- *CH3CH(CH3)O → *CH3CHCH3 + *O on the Si/Ti-terminated Ti5Si3(0001) facet: r²SCAN+rVV10//rev-vdW-DF2 (remark: not checked against measurements; run without spin, with rev-vdW-DF2's change with spin added; the program warned about an electronic state; an adsorbed atom has sunk below the surface) reaction energy (each species adsorbed separately) -2.42 eV
- surface step Rh(COD)* → Rh(cyclo[CCH2CH2CHCHCH2CH2CH])* + H* on Rh(100), cod: 1,5-cyclooctadiene: r²SCAN+rVV10//rev-vdW-DF2 (remark: this method puts whole depositions too far uphill) reaction energy (each species adsorbed separately) -0.38 eV
- CF3* → CF2* + F* on Ir(100): r²SCAN+rVV10//rev-vdW-DF2 (remark: not checked against measurements) reaction energy (each species adsorbed separately) -0.49 eV
- formation of Al(CH3)2* and H* from AlH(CH3)2* on the Al/Sc-terminated Al3Sc(111) slab with Br preadsorbed at an areal density of 8.6 nm⁻², in-plane cell area 1.16 nm²: optB88-vdW//rev-vdW-DF2 (remark: this method puts whole depositions too far uphill; the layer rearranges into a higher form than its reference, and a lower one may exist; an adsorbed state may be short-lived) reaction energy (each species adsorbed separately) -0.68 eV
- the reaction NH3* + I* → NH2* + HI* on Mo/Si-terminated tetragonal MoSi2(110): RPBE//rev-vdW-DF2 (remark: not checked against measurements) reaction energy (each species adsorbed separately) 1.40 eV
- the reaction ZrI4* + SiI3* → ZrI3* + SiI4* on Si-terminated ZrSi2(021) (axes c < a < b): r²SCAN+rVV10//rev-vdW-DF2 (remark: this method puts whole depositions too far uphill) reaction energy (each species adsorbed separately) 0.46 eV
- reaction Ru(C6H6)(chd)* + O* → Ru(cyclo[CCHCHCHCHCH])(chd)* + OH* on Ru(10-11), chd: 1,3-cyclohexadiene: RPBE//rev-vdW-DF2 (remark: this method puts whole depositions too far uphill; an adsorbate's ring lies on the surface, and has nearly left its metal) reaction energy (each species adsorbed separately) -1.52 eV
- the reaction Al(N(CH3)2)2Cl* → Al(N(CH3)2)2* + Cl* on Al-terminated D023-ZrAl3(110): rev-vdW-DF2 (remark: this method puts whole depositions too far uphill) reaction energy (each species adsorbed separately) 0.08 eV
- the reaction Al(CH3)2ClI* + Cu* → Al(CH3)ClI* + Cu(CH3)* on Al/Cu-terminated θ-CuAl2(101): RPBE//rev-vdW-DF2 (remark: this method puts whole depositions too far uphill) reaction energy (each species adsorbed separately) 0.10 eV
- OH-terminated α-cristobalite SiO2(101), 4.9 single SiOH/nm², reaction O-V(NEtMe)3* → O-V(NEtMe)(NMeCHMe)* + HNEtMe (hydrogen transfer between ligands; following O-H* + V(NEtMe)4 → O-V(NEtMe)3* + HNEtMe; the grafted V is bonded to one O of the surface), A = 1.63 nm² per surface cell: rev-vdW-DF2//r²SCAN+rVV10 (remark: not checked against measurements) reaction energy (to the separated products) 1.75 eV, reaction energy (to the separated products, at the best site found) 1.64 eV, reaction energy (to the adsorbed products, before desorption) 0.87 eV, desorption energy of the gaseous product 0.88 eV
- adsorbate-free monoclinic ZrO2(-111), etch step ClF3(g) → ClF2 (on 1 O) + F (on 1 Zr) (ClF3 breaking its Cl-F bond), simulation cell of 1.33 nm²: r²SCAN+rVV10 (remark: not checked against measurements) reaction energy (from the separated reactants to the product) -1.64 eV, energy of the same dissociation (from the separated reactants to its lowest product found, which may be bonded otherwise than in the equation) -3.41 eV
- amorphous MgSiO3, reaction Mg-O + NH3 → Mg-NH2 + H-O of one molecule with one Mg-O bond, at one 2.19 Å bond picked as typical, with the attacked Mg bonded to 6 O, and the leaving O to 1 Si and 3 Mg at angles of 90°, 90° and 99° to the bond: rev-vdW-DF2 on r²SCAN+rVV10 geometries (remark: the same calculation in r2SCAN+rVV10 missed its lab check on reaction energies; a learned potential made the glass; other bonds change too; the search is unsure in glasses with a metal) reaction energy (from the free gas and the empty glass, negative if favourable) 1.25 eV
- SiCl2CH2CHCH2* dissociation to CH2CHCH2* and SiCl2* on the mixed Ni/Si termination of NiSi(010) (b < a < c setting): RPBE//rev-vdW-DF2 (remark: not checked against measurements) reaction energy (each species adsorbed separately) 0.07 eV
- CH3CCH2(ads) → CH3CCH(ads) + H(ads) on Al-terminated Ni2Al3(10-11): RPBE//rev-vdW-DF2 (remark: not checked against measurements) reaction energy (each species adsorbed separately) -0.36 eV
- surface reaction SiI2(a) → SiI(a) + I(a) on the Si termination of HfSi(210) (unit cell axes b < c < a): RPBE//rev-vdW-DF2 (remark: not checked against measurements) reaction energy (each species adsorbed separately) -0.14 eV
- dimerized Si(100)-(2×1) with one terminal Si-Cl bond per dimer atom, etch step (*Ge)(*Si)SiCl2 + Cl2(g) → (*Ge)SiCl3 + *SiCl (Cl2 breaking the Si-Si back bond; once the site has reacted with 1 Cl2; Ge in place of one of the site's Si neighbours), simulation cell of 1.18 nm²: RPBE//r²SCAN+rVV10 (remark: not checked against measurements; includes the strain of a crowded layer) reaction energy (from the separated reactants to the product) -0.90 eV, reaction energy (from the separated reactants to the product, at the best site found) -1.49 eV
- Al(C2H5)Cl2(ads) → AlCl2(ads) + C2H5(ads) on mixed-terminated (Al/Ru) RuAl(110): rev-vdW-DF2 (remark: this method puts whole depositions too far uphill) reaction energy (each species adsorbed separately) 0.04 eV
- reaction Cu(CH3)* → Cu* + CH3* on Al/Cu-terminated η2-CuAl(001) (axes b < c < a): RPBE//rev-vdW-DF2 (remark: this method puts whole depositions too far uphill) reaction energy (each species adsorbed separately) 0.03 eV
- amorphous Al2SiO5, reaction Al-O + HCl → Al-Cl + H-O of one molecule with one Al-O bond, at one 1.7 Å bond picked for a low transition state and for a low product, with the attacked Al bonded to 4 O, and the leaving O to 2 Al at an angle of 126° to the bond: r²SCAN+rVV10 (remark: this method missed its lab check on reaction energies; a learned potential made the glass; other bonds change too; the search is unsure in glasses with a metal; the molecule falls apart with no barrier; the attacked bond doesn't fully break) reaction energy (from the free gas and the empty glass, negative if favourable) -1.19 eV
- reaction HfH(cyclo[CCHCHCHCH])CpCl* → HfHCpCl* + cyclo[CCHCHCHCH]* on Hf/N-terminated HfN(100): RPBE//rev-vdW-DF2 (remark: this method puts whole depositions too far uphill) reaction energy (each species adsorbed separately) 0.56 eV
- amorphous HfSiO4, reaction Hf-O + CH3OH → Hf-OCH3 + H-O of one molecule with one Hf-O bond, at one 2.11 Å bond picked as typical, with the attacked Hf bonded to 6 O, and the leaving O to 1 Si and 2 Hf at angles of 92° and 135° to the bond: r²SCAN on r²SCAN+rVV10 geometries (remark: the same calculation in r2SCAN+rVV10 missed its lab check on reaction energies; a learned potential made the glass; other bonds change too; the search is unsure in glasses with a metal; the attacked bond doesn't fully break) reaction energy (from the free gas and the empty glass, negative if favourable) 1.77 eV
- elementary step Zn(C2H5)* → Zn* + C2H5* on the (111) surface of platinum: r²SCAN+rVV10//rev-vdW-DF2 (remark: this method puts whole depositions too far uphill) reaction energy (each species adsorbed separately) -0.40 eV
- InN(0001) with adsorbed H, reaction H* + H* → H2(g) (recombinative desorption) at two neighbouring top atoms (In-H and In-H), 3/4 ML H, 1.30 nm² supercell: RPBE//r²SCAN+rVV10 (remark: not checked against measurements; its electronic state is in doubt) reaction energy (to the adsorbed products, before desorption) 0.47 eV, desorption energy of the gaseous product -0.08 eV
- reaction dmap* → CH3N(CH3)CH2C(CH3)O* + H* on Al-terminated NiAl(100), dmap: 1-dimethylamino-2-propoxide: r²SCAN+rVV10//rev-vdW-DF2 (remark: not checked against measurements) reaction energy (each species adsorbed separately) -0.31 eV